Computed values

When lanthanum-doped HfO₂ in the polar Pca2_1 phase, La on 6.25% of cation sites with compensating V_O on 1.56% of O sites (polar-phase (001) in-plane lattice, ε∥ = 0%, this phase in its lowest-energy epitaxial orientation, single quasirandom Hf₃₀La₂O₆₃ supercell) is calculated with r²SCAN+rVV10, the effective coordination of La atoms is 6.5, the average length of bonds to La is 2.388 Å, the effective coordination of Hf atoms is 6.6, the average length of bonds to Hf is 2.130 Å, the effective coordination of O atoms is 3.3 and the average length of bonds to O is 2.134 Å.
We ran r²SCAN+rVV10 on monoclinic (P21/c) Hf0.5Zr0.5O2 with La on 6.25% of the cation sites and Cl on 3.12% of the anion sites (stress-free, one quasi-random Hf15Zr15La2O62Cl2 cell) and found that its effective coordination of La atoms is 6.4, its average length of bonds to La is 2.379 Å, its effective coordination of Hf atoms is 6.6, its average length of bonds to Hf is 2.134 Å, its effective coordination of Zr atoms is 6.6 and its average length of bonds to Zr is 2.149 Å.
We ran r²SCAN+rVV10 on La–Sc co-doped polar o-phase ZrO₂ (Pca2_1) with La on 6.25% and Sc on 6.25% of cation sites, compensated by vacancies on 3.12% of O sites (zero stress, one Zr₂₈La₂Sc₂O₆₂ special quasirandom structure (SQS)) (remark: a more distorted form of the stress-free polar phase is lower) and found that its effective coordination of La atoms is 6.8, its average length of bonds to La is 2.407 Å, its effective coordination of Zr atoms is 6.5, its average length of bonds to Zr is 2.141 Å, its effective coordination of Sc atoms is 6.1 and its average length of bonds to Sc is 2.129 Å.